First-principles data

r2SCAN+rVV10 predicts that LaCuSnSe3 (space group Cmcm) has a per-atom electron population of the occupied La(5d) states of 1.9, a per-atom electron population of the occupied La(4f) states of 0.2, an occupied La 4f band center relative to the valence band maximum of -1.48 eV, a per-atom electron population of the occupied Cu(3d) states of 9.7, an occupied Cu 3d band center relative to the valence band maximum of -1.97 eV and a per-atom electron population of the occupied Sn(5s) states of 1.9.
r2SCAN+rVV10 gives Y2S (space group P-3m1) a density of electronic states at ε_F of 0.51 per eV per atom.
r2SCAN+rVV10 shifted to the HSE06 gap gives C10H14ClN5O4 (space group P21/m) a refractive index (589 nm, 54° from c) of 1.54, a refractive index for 589 nm light polarised parallel to the b-axis of 1.88 and a principal refractive index at 589 nm (34° from a) of 1.95.
DFT (r2SCAN) predicts that LaY2Pt (space group Cmcm) has an electronic density of states N(E_F) with SO coupling of 0.90 per eV per atom and a cohesive energy including spin-orbit coupling of 4.98 eV atom⁻¹.
r2SCAN + spin-orbit coupling predicts that TlAl3(BO3)4 (space group R32) has a r2SCAN band gap with spin-orbit coupling of 2.08 eV.
DFT (r2SCAN) predicts that Sc5Co4Ga (space group P4/mmm) has a shear modulus of 63.4 GPa, a Young modulus of 156 GPa, a ν of 0.23, a theoretical density of 5.43 g cm⁻³, an inverse volume compressibility of 95.2 GPa and an elastic anisotropy (universal index) of 0.02.
r2SCAN+rVV10 gives AgHg2InTe4 (space group I-42m) an inverse volume compressibility of 43.9 GPa.
r2SCAN+U gives CdMoO2(PO4) (space group P2_1/c) a second-order elastic constant C44 of 42.1 GPa, a second-order elastic constant C55 of 60.6 GPa, a second-order elastic constant C66 of 57.4 GPa, a second-order elastic constant C15 of 5.5 GPa, a second-order elastic constant C25 of 0.0 GPa and a second-order elastic constant C35 of -7.1 GPa.